Computed values

| compound | symmetry | system | functional | remark | result |
|---|---|---|---|---|---|
| orthorhombic Ga$_{3}$AsN$_{2}$ | Cmc2$_{1}$, no. 36 | neutral As-site vacancy, 36-atom cell, from the pure elements | SevenNet-0+D3(BJ) (machine-learned potential) | - | formation energy 1.53 eV |
| Ba4Sr | - | (100) film, about 11 Å thick ({210} on the underlying cubic axes), with La for the outermost Ba | revPBE | - | near-Fermi-level density of states (DOS, window half-width ≈ 0.2 eV) 1.526 states/eV per atom |
| monoclinic ordered Al$_{0.4}$In$_{0.4}$Ga$_{0.2}$P | Pm, no. 6 | - | MACE-MPA-0+D3(BJ) (machine-learned potential) | - | polycrystalline shear modulus in the Voigt-Reuss-Hill approximation 39.70 GPa; Hill Young's modulus E$_{H}$ 103.7 GPa; maximum zone-centre phonon frequency ω$_{max}$ of the modelled cell 434.3 cm-1; ΔH$_{mix}$ relative to In$_{4}$GaP$_{5}$ (R3m) and Al$_{4}$GaP$_{5}$ (R3m) 3.417 meV/atom |
| TaAs | - | (100) film, about 9 Å thick, with Ge for the outermost As | RPBE | - | work function Φ 4.21 eV |
| m-HfO$_{2}$ | - | (001)-oriented surface, 7.9 Å film | PBE | - | IP 7.14 eV |
| zinc-blende GaSb | F$\bar{4}$3m, no. 216 | neutral Sb-site vacancy, 32-atom cell, Sb-rich | r2SCAN+D4+SOC | doubtful: it includes the strain energy of another functional's geometry | formation energy 3.58 eV |
| trigonal ordered ZrS$_{0.5}$Se$_{1.5}$ | P3m1, no. 156 | - | GFN1-xTB (tight binding) | doubtful: it relaxed to a cell whose proportions differ from the given one's by over 8% | theoretical gap between the highest occupied and lowest unoccupied levels 0.102 eV |
| HfTa3C4 | R-3m | neutral H interstitial, under +3% of biaxial strain in the (111) plane, 32-atom cell, from the pure elements | r2SCAN+SOC | doubtful: it includes the strain energy of another functional's geometry | formation energy 1.41 eV |
| cubic Na$_{2}$Te | Fm$\bar{3}$m, no. 225 | (111)-oriented surface, 8.2 Å film | LDA | - | IP 4.36 eV |
| YInAlN3 | Cm | - | r2SCAN | - | average volume per atom 14.3 Å3/atom |
| monoclinic ordered NaMgSb$_{0.75}$P$_{0.25}$ | Cm, no. 8 | neutral Na-site vacancy (site 4 of 4), 48-atom cell | r2SCAN | - | mean outward displacement of first-shell atoms from the defect site -0.058 Å; maximum atomic displacement in the host lattice 0.287 Å |
| rhombohedral ordered Mg$_{0.5}$Zn$_{0.5}$O | R3m, no. 160 | (11$\bar{2}$0)-oriented surface, 6.5 Å film | PBE | - | IP 5.52 eV |